DFT results

baddeleyite-type HfO<sub>2</sub>, Nb substituting for Hf next to Si substituting for Hf (Nb<sub>Hf</sub>–Si<sub>Hf</sub>), charge -1, spin 1, about C1 symmetry, nucleus: O with 1 Si at 1.86 Å, 2 Hf at 2.23 to 2.36 Å and 1 Nb at 2.24 Å, 2.24 Å from the atom with the most spin; HSE06; isotropic ¹⁷O hyperfine constant A<sub>iso</sub>: -1.06 MHz; ¹⁷O anisotropic HFCC A<sub>aniso</sub> (A∥ = A<sub>iso</sub> + 2A_aniso): 1.42 MHz; oxygen-17 quadrupole coupling constant (QCC): -4.09 MHz; asymmetry parameter of the electric-field-gradient (EFG) tensor: 0.05; net spin within the atom's Voronoi cell: 0.048 electrons; p-projected spin magnetization within the atom's PAW sphere: -0.006 electrons
α-Al2O3 (R-3c), Si on Al's site next to Zn on Al's site, charge -1, spin 1/2, about C1 symmetry, nucleus: O with 3 Al at 1.79 to 1.91 Å, 2.36 Å from the atom with the most spin; r2SCAN on HSE06 geometries (remark: this charge is never the stable one; in a test radical the isotropic part was over 25% off the all-electron value); isotropic ¹⁷O hyperfine constant A<sub>iso</sub>: -118 MHz; ¹⁷O anisotropic HFCC A<sub>aniso</sub> (A∥ = A<sub>iso</sub> + 2A_aniso): -13.5 MHz
baddeleyite (O<sub>2</sub>Zr), Ga substituting for Zr next to Ta substituting for Zr (Ga<sub>Zr</sub>–Ta<sub>Zr</sub>), charge -1, spin 1/2, about C1 symmetry, nucleus: O with 3 Zr at 2.14 to 2.25 Å and 1 Ta at 2.22 Å, 2.22 Å from the atom with the most spin; DD-PBE0 on HSE06 geometries; isotropic ¹⁷O hyperfine constant A<sub>iso</sub>: 3.00 MHz; ¹⁷O anisotropic HFCC A<sub>aniso</sub> (A∥ = A<sub>iso</sub> + 2A_aniso): -2.15 MHz; oxygen-17 quadrupole coupling constant (QCC): -1.52 MHz; net spin within the atom's Voronoi cell: 0.033 electrons
α-quartz SiO2 (P3221), Al on Si's site next to interstitial Na, charge -1, spin 1/2, about C1 symmetry, nucleus: O with 1 Si at 1.65 Å, 1 Al at 1.72 Å and 1 Na at 2.19 Å, 1.65 Å from the atom with the most spin; r2SCAN on HSE06 geometries (remark: this charge is never the stable one; in a test radical the isotropic part was over 25% off the all-electron value); isotropic ¹⁷O hyperfine constant A<sub>iso</sub>: -28.1 MHz; ¹⁷O anisotropic HFCC A<sub>aniso</sub> (A∥ = A<sub>iso</sub> + 2A_aniso): -3.34 MHz
HfO<sub>4</sub>Zr (Pc, #7), Sc substituting for Hf next to an O monovacancy (Sc<sub>Hf</sub>–V<sub>O</sub>), polar orthorhombic phase, Hf and Zr in alternate (001) planes, charge 0, spin 1/2, on the O site with 2 Hf and 1 Zr at a mean 2.11 Å, about C1 symmetry, nucleus: O with 2 Hf at 2.02 to 2.20 Å and 1 Zr at 2.15 Å, 4.06 Å from the atom with the most spin; r2SCAN on HSE06 geometries (remark: in a test radical the isotropic part was over 25% off the all-electron value); isotropic ¹⁷O hyperfine constant A<sub>iso</sub>: -8.99 MHz; ¹⁷O anisotropic HFCC A<sub>aniso</sub> (A∥ = A<sub>iso</sub> + 2A_aniso): -2.32 MHz
periclase (MgO), Al substituting for Mg next to a Mg monovacancy (Al<sub>Mg</sub>–V<sub>Mg</sub>), charge 0, spin 1/2, about Cs symmetry, nucleus: O with 6 Mg at 2.08 to 2.16 Å, 2.92 Å from the atom with the most spin, mean of 2 alike; PBEsol on HSE06 geometries (remark: HSE06, which gave the structure, may spread the hole too far; its structure isn't quite that of the measured centre); isotropic ¹⁷O hyperfine constant A<sub>iso</sub>: -1.22 MHz; ¹⁷O anisotropic HFCC A<sub>aniso</sub> (A∥ = A<sub>iso</sub> + 2A_aniso): -6.05 MHz; oxygen-17 quadrupole coupling constant (QCC): -0.67 MHz; net spin within the atom's Voronoi cell: 0.037 electrons